DFT results

At the r2SCAN-D4//ωB97X-D3(BJ) level, the gas-phase silylation IrCp(CO)2 + SiH4 → Ir(SiH3)(CO)2 + CpH (remark: not checked against measurements; a lower saddle may exist) shows a transition-state enthalpy at 298 K (relative to the separated reactants, singlet path, step 1 of 2) of 107.5 kJ/mol. At the ωB97M-V//ωB97X-D3(BJ) level, the gas-phase ligand exchange Rh(hfac)(CO)2 + AlH3 → RhH(CO)2 + AlH2(hfac) (hfac: hexafluoroacetylacetonate) (remark: not checked against measurements) shows a transition-state enthalpy at 298 K (relative to the separated reactants, singlet path, step 2 of 2) of -120.0 kJ/mol. At the CCSD(T)//ωB97X-D3(BJ) level, the gas-phase formation of W(NH2NH)Cl4 and HCl from WCl5 and N2H4 by protonolysis (remark: the same calculation in ωB97M-V missed its lab check on activation energies; a lower saddle may exist; a far lower saddle may exist; strong spin-orbit coupling is left out; its basis overbinds saddles with such heavy atoms, so the barrier is probably too low) shows a transition-state enthalpy at 298 K (relative to the separated reactants, doublet path, step 1 of 2) of -38.5 kJ/mol. According to PW6B95-D3(BJ)//ωB97X-D3(BJ), the gas-phase ligand exchange Rh(cod)Cp + Al(CH3)3 → Rh(CH3)(cod) + Al(CH3)2Cp (cod: 1,5-cyclooctadiene) (remark: not checked against measurements) has a transition-state enthalpy at 298 K (relative to the separated reactants, singlet path, step 1 of 2) of 50.0 kJ/mol. According to ωB97M-V//ωB97X-D3(BJ), the gas-phase ligand exchange Ru(Me-amd)2(CO)2 + BH3 → RuH(Me-amd)(CO)2 + BH2N(C(CH3)(NCH3))(CH3) (Me-amd: N,N'-dimethylacetamidinate) (remark: not checked against measurements) has a transition-state enthalpy at 298 K (relative to the separated reactants, singlet path, step 1 of 2) of -85.0 kJ/mol. According to r2SCAN-D4//ωB97X-D3(BJ), the gas-phase reaction Al(CH3CH(CH3)O)(CH3)2 + Si(OH)3(Si(OH)3) → Al(Si(OH)3)(CH3)2 + Si(OH)3(OCH(CH3)2) (second reactant: a molecular model of an oxygen vacancy, which is an Si-Si bond; surface modeled: silica) (remark: not checked against measurements; another of the model's groups binds in the highest saddle, which may lie too low) has a transition-state enthalpy at 298 K (relative to the separated reactants, singlet path, step 1 of 2) of -34.0 kJ/mol. According to CCSD(T)//ωB97X-D3(BJ), MoO2F2 + HCHO → Mo(HCOO)(OH)F2 (addition, gas phase) (remark: not checked against measurements; its basis overbinds saddles with such heavy atoms, so the barrier is probably too low) has a transition-state enthalpy at 298 K (relative to the separated reactants, singlet path, step 1 of 2) of 43.4 kJ/mol. According to ωB97M-V//ωB97X-D3(BJ), the gas-phase protolysis Ru(CH3)Cp(CO)2 + HCl → RuCpCl(CO)2 + CH4 (remark: this method missed its lab check on activation energies; one step's saddle wasn't found in DFT) has a transition-state enthalpy at 298 K (relative to the separated reactants, singlet path, step 1 of 2) of 80.9 kJ/mol. At the PW6B95-D3(BJ)//ωB97X-D3(BJ) level, the gas-phase silylation reaction NbF5 + Si2H6 → Nb(SiH3)F4 + SiH3F (remark: not checked against measurements; part of the path wasn't followed, so the barrier may be higher) shows a transition-state enthalpy at 298 K (relative to the separated reactants, singlet path) of 78.7 kJ/mol. At the r2SCAN-D4//ωB97X-D3(BJ) level, the gas-phase ligand exchange Ta((CH3)3CN)(N(CH3)2)3 + AlH3 → TaH((CH3)3CN)(N(CH3)2)2 + AlH2(N(CH3)2) (remark: not checked against measurements) shows a transition-state enthalpy at 298 K (relative to the separated reactants, singlet path, step 2 of 2) of -120.7 kJ/mol. According to PW6B95-D3(BJ)//ωB97X-D3(BJ), the gas-phase reaction Al(CH3CH(CH3)O)(CH3)2 + HOSiH2OSiH2OH → Al(OSiH2OSiH2OH)(CH3CH(CH3)O)(CH3) + CH4 (path: direct proton transfer from the second OH; second reactant: a molecular model of a pair of neighbouring silanols; surface modeled: silica) (remark: not checked against measurements) has a transition-state enthalpy at 298 K (relative to the separated reactants, singlet path, step 2 of 2) of -156.7 kJ/mol. According to PBE0-D3(BJ)//ωB97X-D3(BJ), the gas-phase reaction Ru(cyclo[CHCHCHCHN])(EtCp) + Si(NH2)4 → Ru(EtCp)(NH2) + Si(NH2)3(cyclo[NCHCHCHCH]) (second reactant: a molecular model of an amino group; surface modeled: silicon nitride) (remark: not checked against measurements) has a transition-state enthalpy at 298 K (relative to the separated reactants, singlet path, step 1 of 2) of 82.2 kJ/mol. At the PW6B95-D3(BJ)//ωB97X-D3(BJ) level, the gas-phase reaction Cu(acac)2 + AlH3 → CuH(acac) + AlH2(acac) (acac: acetylacetonate) (remark: not checked against measurements; a far lower saddle may exist) shows a transition-state enthalpy at 298 K (relative to the separated reactants, doublet path, step 2 of 2) of -120.6 kJ/mol. According to PBE0-D3(BJ)//ωB97X-D3(BJ), the insertion channel of the gas-phase SiF2 + HfCl4 reaction leading to Hf(SiClF2)Cl3 (remark: the same calculation in ωB97M-V missed its lab check on activation energies; DFT didn't confirm the whole path) has a transition-state enthalpy at 298 K (relative to the separated reactants, singlet path, step 1 of 2) of -33.4 kJ/mol. According to PBE0-D3(BJ)//ωB97X-D3(BJ), the gas-phase oxidative addition Mo(CH2CHCH2)Cp(CO) + Si2H6 → Mo(CH2CHCH2)(SiH3)2Cp(CO) (remark: the same calculation in ωB97M-V missed its lab check on activation energies; part of the path wasn't followed, so the barrier may be higher) has a transition-state enthalpy at 298 K (relative to the separated reactants, singlet path, step 1 of 2) of -11.6 kJ/mol. At the r2SCAN-D4//ωB97X-D3(BJ) level, the gas-phase formation of Nb(NH2NH)I4 and HI from NbI5 and N2H4 by protonolysis (remark: the same calculation in ωB97M-V missed its lab check on activation energies) shows a transition-state enthalpy at 298 K (relative to the separated reactants, singlet path, step 1 of 2) of -55.4 kJ/mol. At the PBE0-D3(BJ)//ωB97X-D3(BJ) level, the ligand redistribution Rh(CH2CHCH2)(CO)2(g) + SiH2Cl2(g) → RhCl(CO)2(g) + SiH2ClCH2CHCH2(g) (remark: not checked against measurements) shows a transition-state enthalpy at 298 K (relative to the separated reactants, singlet path, step 1 of 2) of 81.3 kJ/mol. According to PBE0-D3(BJ)//ωB97X-D3(BJ), the gas-phase ligand exchange NiCp2 + AlCl3 → NiCpCl + AlCpCl2 (remark: not checked against measurements) has a transition-state enthalpy at 298 K (relative to the separated reactants, triplet path, step 1 of 2) of -34.3 kJ/mol. According to PW6B95-D3(BJ)//ωB97X-D3(BJ), the ligand redistribution TiCl4(g) + Al(C2H5)3(g) → Ti(C2H5)Cl3(g) + Al(C2H5)2Cl(g) (remark: not checked against measurements) has a transition-state enthalpy at 298 K (relative to the separated reactants, singlet path, step 1 of 2) of -25.3 kJ/mol. At the PBE0-D3(BJ)//ωB97X-D3(BJ) level, the insertion channel of the gas-phase SiH2 + RhH(CO)4 reaction leading to Rh(SiH3)(CO)4 (remark: the same calculation in ωB97M-V missed its lab check on activation energies; a lower saddle may exist) shows a transition-state enthalpy at 298 K (relative to the separated reactants, singlet path, step 2 of 2) of -89.5 kJ/mol. According to CCSD(T)//ωB97X-D3(BJ), the ligand redistribution BBr3(g) + AlH3(g) → BHBr2(g) + AlH2Br(g) (remark: not checked against measurements; its basis overbinds saddles with such heavy atoms, so the barrier is probably too low) has a transition-state enthalpy at 298 K (relative to the separated reactants, singlet path, step 2 of 2) of -109.4 kJ/mol. According to ωB97M-V//ωB97X-D3(BJ), the O-transfer channel of the gas-phase CuCl + N2O reaction leading to CuOCl + N2 (remark: this method missed its lab check on activation energies) has a transition-state enthalpy at 298 K (relative to the separated reactants, triplet path, step 2 of 2) of 139.3 kJ/mol. At the PW6B95-D3(BJ)//ωB97X-D3(BJ) level, the gas-phase ligand exchange Ir(acac)(cod) + Si2H6 → IrH(cod) + CH3C(O)CHC(CH3)OSiH2SiH3 (acac: acetylacetonate, cod: 1,5-cyclooctadiene) (remark: not checked against measurements) shows a transition-state enthalpy at 298 K (relative to the separated reactants, singlet path, step 1 of 2) of 10.1 kJ/mol. According to PBE0-D3(BJ)//ωB97X-D3(BJ), the gas-phase ligand exchange Rh(CH2CHCH2)3 + Al(CH3)2Cl → Rh(CH2CHCH2)2Cl + Al(CH2CHCH2)(CH3)2 (remark: not checked against measurements) has a transition-state enthalpy at 298 K (relative to the separated reactants, singlet path, step 1 of 2) of 12.2 kJ/mol. According to r2SCAN-D4//ωB97X-D3(BJ), the ligand redistribution MoO2Cl2(g) + Al(C2H5)3(g) → MoO2(C2H5)Cl(g) + Al(C2H5)2Cl(g) (remark: not checked against measurements; DFT didn't confirm the whole path; part of the path wasn't followed, so the barrier may be higher) has a transition-state enthalpy at 298 K (relative to the separated reactants, singlet path) of -52.0 kJ/mol. According to CCSD(T)//ωB97X-D3(BJ), the gas-phase abstraction reaction of H atoms with MoO2I2 to give MoO2I and HI (remark: the same calculation in ωB97M-V missed its lab check on activation energies; the saddle lies below the separated products; part of the path wasn't followed, so the barrier may be higher; a far lower saddle may exist; its basis overbinds saddles with such heavy atoms, so the barrier is probably too low) has a transition-state enthalpy at 298 K (relative to the separated reactants, doublet path) of -62.1 kJ/mol. At the ωB97M-V//ωB97X-D3(BJ) level, the gas-phase addition MoOF4 + BH3 → MoH(BH2O)F4 (remark: not checked against measurements) shows a transition-state enthalpy at 298 K (relative to the separated reactants, singlet path, step 1 of 2) of 12.3 kJ/mol. At the PW6B95-D3(BJ)//ωB97X-D3(BJ) level, the gas-phase reaction SiCl(CH3)3 + Si(NH2)(OSiH3)3 → Si(CH3)3(NHSi(OSiH3)3) + HCl (second reactant: a molecular model of an amino group on oxide; surface modeled: silicon oxynitride) (remark: not checked against measurements) shows a transition-state enthalpy at 298 K (relative to the separated reactants, singlet path, step 1 of 2) of 67.3 kJ/mol. According to ωB97M-V//ωB97X-D3(BJ), the insertion channel of the gas-phase SiH2 + RhCl3 reaction leading to Rh(SiH2Cl)Cl2 (remark: this method missed its lab check on activation energies; a ground state's spin is unsure) has a transition-state enthalpy at 298 K (relative to the separated reactants, singlet path, step 2 of 2) of -404.9 kJ/mol. At the PW6B95-D3(BJ)//ωB97X-D3(BJ) level, the ligand redistribution BCl3(g) + BH3(g) → BHCl2(g) + BH2Cl(g) (remark: not checked against measurements) shows a transition-state enthalpy at 298 K (relative to the separated reactants, singlet path, step 1 of 2) of -11.4 kJ/mol. According to PBE0-D3(BJ)//ωB97X-D3(BJ), the oxidative addition reaction Ru(CO)3 + CH4 → RuH(CH3)(CO)3 in the gas phase (remark: the same calculation in ωB97M-V missed its lab check on activation energies; part of the path wasn't followed, so the barrier may be higher) has a transition-state enthalpy at 298 K (relative to the separated reactants, singlet path) of -7.7 kJ/mol. At the r2SCAN-D4//ωB97X-D3(BJ) level, the ligand redistribution Nb(CH3O)5(g) + SiH2Cl2(g) → Nb(CH3O)4Cl(g) + SiH2ClOCH3(g) (remark: not checked against measurements; a lower saddle may exist) shows a transition-state enthalpy at 298 K (relative to the separated reactants, singlet path, step 1 of 2) of -14.7 kJ/mol.